Computed values

r2SCAN+rVV10 run on atomic H adsorbed on hydroxylated bixbyite In2O3(111), with 3.4 bridging OH per nm², areal density of adsorbates: 0.56 nm⁻² (remark: not checked against measurements; a self-trapped state could be lower; the gap nearly closes, so it's sensitive to the cell and method) finished: adsorption energy (negative if bound) = -2.90 eV, adsorption energy (against half a free H2 molecule) = -0.56 eV
a collision-limit estimate on ωB97M-V//PBE0-D3(BJ) run on gas-phase reaction GeH2(PH3) → GeH2 + PH3 (remark: not checked against measurements) finished: log10 of an upper bound on the high-pressure rate constant in s⁻¹ (200 °C) = 8.2, log10 of an upper bound on the high-pressure rate constant in s⁻¹ (300 °C) = 9.6, log10 of an upper bound on the high-pressure rate constant in s⁻¹ (400 °C) = 10.6
DFT-r2SCAN run on Σ3 (551̄)/(117)[11̄0] ATGB in CsCl-type RuAl (remark: not checked against measurements) finished: work of separation = 3.63 J/m²
LAK on r2SCAN geometries run on amorphous multicomponent oxide with In, Ga and Zn cations in a mole ratio of 2:1:1, Ga atom (bonded to 5 O at 1.86 to 2.33 Å), sample 6, generated by quenching, no defect introduced (remark: such values missed their lab check; a learned potential made the glass) finished: quadrupole coupling C_Q of ⁷¹Ga = 23.9 MHz
LAK + Landauer transport run on Σ25 (710)[001] symmetric tilt grain boundary in fcc Cu (remark: the same calculation in r2SCAN missed its lab check; a lower structure may exist) finished: specific resistance = 0.0864 fΩ m², mean electron reflection probability = 8.82 %, Landauer conductance per area = 1.020 ×10¹⁵ S/m²
PBEsol ΔSCF on r2SCAN+rVV10 geometries run on β-Si₃N₄ (0001) with surface densities of 6.0 nm⁻² for NH₂ and 6.0 nm⁻² for NH, C atom (bonded to 2 H, C and Al; one of 3 alike) of intact adsorbed AlEt3, adsorbed at an areal density of 0.67/nm² (remark: its lab check passed, but had no case like this) finished: core-level C 1s binding energy (from the vacuum level of the adsorbate-free surface, calibrated to one measured line) = 287.10 eV
PBEsol on rescaled r2SCAN geometries run on WSi₂ (space group No. 139), freestanding 1.82 nm (110) film, thickness 8 ML, temperature 300 K, current direction [11̄1̄] (remark: not checked against measurements) finished: ballistic conductance per width = 9.08 G₀/nm, ballistic conductance per cross-sectional area = 0.387 ×10¹⁵ S/m², ratio to the bulk's ballistic conductance per area = 2.31, ratio to the bulk's conductivity (at the same constant relaxation time) = 1.08
ωB97M-V//PBE0-D3(BJ) run on gas-phase reaction AgCl(OH2) → AgCl + H2O (remark: not checked against measurements) finished: bond dissociation enthalpy at 298 K = 69.8 kJ/mol, Gibbs energy of reaction at 298 K and 1 bar = 34 kJ/mol, Gibbs energy of reaction at 500 K and 1 bar = 9 kJ/mol, Gibbs energy of reaction at 700 K and 1 bar = -16 kJ/mol
r2SCAN+rVV10 run on chlorine ad-atom on a free-standing GaS sheet one layer thick (remark: not checked against measurements) finished: formation energy when neutral (from Cl2 gas) = 0.05 eV
HSE06 ΔSCF on r2SCAN+rVV10 geometries run on anatase TiO₂(001) hydroxylated to 4.7 terminal OH groups/nm², C atom (in C6H19N2Si, which has no bond to the surface; bonded to 3 H and Si; C-Si 1.85 Å) of reacted SiMe2(NMe2)2 (turned into C6H19N2Si (with H from the slab, with no bond to the surface)), adsorbed at an areal density of 0.78/nm² (remark: not checked against measurements; the real surface's full reconstruction is left out; other products may be lower) finished: core-level C 1s binding-energy shift (relative to C bonded to 3 H and Si in gaseous SiMe2(NMe2)2) = 0.92 eV
r2SCAN+rVV10 run on initially bare C-type (bixbyite) Y₂O₃(111) after HF adsorption to a surface coverage of 6.2 per square nanometer, periodic surface cell, 1.94 nm² in area (remark: a rebuilt layer, which a real surface needn't reach) finished: mean Bader charge before the modification (surface O bonded to 1 H of the added atoms) = -1.46 e, mean Bader charge after the modification (surface O bonded to 1 H of the added atoms) = -1.36 e, mean length of the intact back bonds to Y before the modification (surface O bonded to 1 H of the added atoms) = 2.204 Å, mean length of the intact back bonds to Y after the modification (surface O bonded to 1 H of the added atoms) = 2.452 Å
harmonic transition-state theory on RPBE//rev-vdW-DF2 run on Mo(C₆H₆)(NH₃)_ads → Mo(C₆H₆)_ads + NH₃_ads on Mo₂N(001) (β phase, Mo/N surface termination) (remark: the program warned about an electronic state) finished: log10 of the backward rate constant in s⁻¹ (300 °C, per site at unit coverages) = -1.0
r2SCAN+rVV10 run on AlMe2Cl adsorbed on α-cristobalite SiO2(101) with 4.9 Si-H per nm², 0.61 intact molecules per nm² finished: deformation energy of the surface = 0.21 eV, deformation energy of the adsorbate = 0.23 eV, interaction energy of the deformed adsorbate and surface = -1.13 eV, nonlocal dispersion term of the adsorption energy = -0.31 eV
DFT-r2SCAN run on amorphous In-Zn mixed oxide with a molar In-to-Zn ratio of 1:5, O atom (neighbours Zn at 1.96 Å (which has 4 O), Zn at 1.98 Å (4 O), Zn at 2.13 Å (4 O), In at 2.17 Å (5 O); 2.84 Å from the defect) at an O vacancy (charge 0; the missing O was bonded to 4 Zn; nearest metals Zn at 1.7 Å, Zn at 1.9 Å, Zn at 2.1 Å, Zn at 2.8 Å and Zn at 2.9 Å) (remark: not checked against measurements; a learned potential made the glass; it may ionize in a larger cell; with the core hole its sign may differ) finished: initial-state O 1s binding-energy shift (relative to its element's mean in the defect-free film) = 0.41 eV, initial-state O 1s binding-energy shift (relative to the same atom without the defect) = 0.43 eV
collision-limit rate theory on ωB97M-V//ωB97X-D3(BJ) run on the gas-phase reaction MoO2Br2 + Si(OSiH3)3 → MoOBr2 + Si(O)(OSiH3)3, second reactant: a molecular model of an E′ centre, which is a threefold Si with an unpaired electron; surface modeled: silica (remark: not checked against measurements; no saddle was found, and the real rate may be far lower; the pair has a much lower bound form, so the molecule may stay on the site instead; the pair may be trapped as a complex) finished: log10 of an upper bound on the rate constant in cm³ molecule⁻¹ s⁻¹ (100 °C, high-pressure limit) = -15.8, log10 of an upper bound on the rate constant in cm³ molecule⁻¹ s⁻¹ (200 °C, high-pressure limit) = -14.2, log10 of an upper bound on the rate constant in cm³ molecule⁻¹ s⁻¹ (300 °C, high-pressure limit) = -13.1, log10 of an upper bound on the rate constant in cm³ molecule⁻¹ s⁻¹ (400 °C, high-pressure limit) = -12.4
PBE0-D3(BJ)//ωB97X-D3(BJ) run on oxidative addition Ir(acac)(CO) (g) + H₂ (g) → IrH₂(acac)(CO) (g), acac: acetylacetonate (remark: the same calculation in ωB97M-V missed its lab check on transition metals' reaction enthalpies) finished: reaction enthalpy at 298 K = -196.4 kJ/mol